Computed values

tetragonal AgIn₂AsS₂ (space group I4̄m2) / SOGGA11 (remark: doubtful) / average high-frequency dielectric constant 8.154 / n_avg (long-wavelength limit, mean over directions) 2.856